{"formula": "ordered In0.5Ga0.5S", "sg": "R3m", "case": "2D sheet, 1L", "xc": "HSE06@PBE", "remark": "doubtful", "E_vac − E_VBM [eV]": 7.08}
{"formula": "TiHfCN", "sg": "R3m", "case": "point defect v(Ti) (q = 0), cell size N_atoms = 28", "xc": "GGA-PBEsol", "mean outward NN displacement Δr around the defect [Å]": 0.107, "greatest distance moved by any host atom [Å]": 0.125}
{"formula": "Co2NiCu2Al5", "sg": "P4mm", "case": "point defect Si(Al) (site 1 of 5), 20% Si doping", "xc": "GGA-PBEsol", "remark": "doubtful", "total spin moment ms of the cell [μB]": 0.231, "highest spin magnetic moment among all atomic sites [μB]": 0.326}
{"formula": "Na2SrCdSb2", "sg": "Pmc21", "xc": "GGA-PBEsol", "incompressibility [GPa]": 31}
{"formula": "PbSbAsO6", "sg": "P312", "case": "(11-20) surface, 5.2 Å film", "xc": "PET-MAD-S 1.6 (machine-learned potential)", "surface formation energy [J m⁻²]": 0.71}
{"formula": "NiCuAl", "case": "film, in (110) orientation,, thickness ≈ 12 Å, Sn substituted for the outermost Al", "xc": "r²SCAN", "E_vac − EF [eV]": 4.38}
{"formula": "LaSc3", "sg": "Pm-3m", "xc": "LDA", "enthalpy of formation [eV atom⁻¹]": 0.09}
{"formula": "InAl2As3", "sg": "P3m1", "case": "point defect v(As) (q = 0) (next to 3 Al and 1 In), 54 atoms per supercell, pure elements as reference", "xc": "LDA", "remark": "doubtful: it includes the strain energy of another functional's geometry", "ΔEf [eV]": 3.59}
{"formula": "rock-salt PbS", "case": "point defect v(Pb) (q = 0), cell size N_atoms = 32", "xc": "GGA-PBE", "computed E_LUMO − E_HOMO [eV]": 0.000}
{"formula": "Nb2O5", "sg": "Pbam", "xc": "HSE06@PBE", "computed energy band gap [eV]": 4.50, "expt.": "Nb2O5 (phase not stated): band gap = 3.4 eV (approximate)"}
{"formula": "MgAg", "sg": "R-3m", "xc": "PET-OMAD-S (machine-learned potential)", "incompressibility [GPa]": 63, "expt.": "MgAg (beta', Pm-3m): bulk modulus = 66.2 GPa (single crystal, 250 K, from single-crystal elastic constants)"}
{"formula": "CuRh2Se4", "sg": "I41/amd", "case": "neutral Se vacancy, 28-atom cell, from the pure elements", "xc": "GGA-PBEsol", "ΔEf [eV]": 2.24}
{"formula": "InGaSe2", "sg": "R3m", "case": "sheet, 4 layers", "xc": "LDA", "remark": "doubtful: it includes the strain energy of another functional's geometry", "cleaving energy [J m⁻²]": 0.17}
{"formula": "Ta2NbN3", "sg": "P-62m", "case": "(10-10) facet, 13.3-Å-thick slab", "xc": "GGA-PBE", "E_vac − EF [eV]": 4.46}
{"formula": "Si3GeC4", "sg": "P-43m", "xc": "GGA-PBE", "V/N [Å³/atom]": 10.9}
{"formula": "BaMgSi", "sg": "P4/nmm", "case": "(100) facet, 4.6-Å-thick slab", "xc": "WC", "remark": "doubtful: it includes the strain energy of another functional's geometry", "surface formation energy [J m⁻²]": 0.61}
{"formula": "YIn2GaN4", "sg": "Cm", "case": "point defect v(Ga) (q = 0), cell size N_atoms = 32", "xc": "LDA", "total spin moment ms of the cell [μB]": 2.963, "highest spin magnetic moment among all atomic sites [μB]": 0.463}
{"formula": "BaGa2As2", "sg": "P21/c", "xc": "HSE06@PBE", "computed minimum direct band gap [eV]": 1.879}
{"formula": "InAl2GaO6", "sg": "R3", "xc": "HSE", "remark": "doubtful: it includes the strain energy of another functional's geometry", "mixing energy relative to InGa3O6 and InAl3O6 in the R3 structure [meV/atom]": 0.803}
{"formula": "transjordanite (Ni2P)", "xc": "LAK", "density of states within about 0.4 eV of the Fermi energy [states/eV per atom]": 0.473}
{"formula": "Au3Ag2", "case": "(001) film, about 7 Å thick ({110} on the underlying cubic axes), with Cd for the outermost Ag", "xc": "GGA-PBEsol", "mean nearest-neighbour distance [Å]": 2.854, "thickness t measured between outermost atomic centres [Å]": 5.948, "dNN between a substituted site and the rest of the film [Å]": 2.874}
{"formula": "NaAgPtH4", "sg": "I-4m2", "xc": "MACE-MPA-0 (machine-learned potential)", "enthalpy of formation [eV atom⁻¹]": -0.19}
{"formula": "TaMoC2", "sg": "P-6m2", "xc": "GGA-PBE", "computed energy band gap [eV]": 0.00}
{"formula": "SnTiO4", "sg": "I4_1md", "case": "(110) facet, 4.7-Å-thick slab", "xc": "GGA-PBE", "mean nearest-neighbour distance [Å]": 1.894, "film thickness t from the outermost nuclear positions [Å]": 4.351, "shortest interatomic distance [Å]": 1.826}